First-principles data

DFT (r2SCAN) predicts that a 2D sheet of WSSe (+0.8% equibiaxial in-plane strain) has a ΔE vs. the undeformed cell of 1.932 meV atom⁻¹ and a mean in-plane stress (σ_xx + σ_yy)/2 (negative in compression) of 1.342 N/m.

DFT-PBE predicts that Cd2HfZrO6 (Fm-3m) (remark: without LO-TO splitting) has a highest-frequency Γ mode without LO–TO splitting of 870 cm^-1.

HSE06@PBE gives lithium zirconium nitride (P-3m1) (uniaxial [11-20] strain of +1.5%) a theoretical E_g^dir of 3.734 eV.

DFT (r2SCAN) gives barium ditelluride (I4/mcm) (biaxially strained by +2% in the (001) plane, cell otherwise fixed) a wavenumber of the lowest-lying optical phonon at the Brillouin zone centre (negative if imaginary) of 25.00 cm^-1.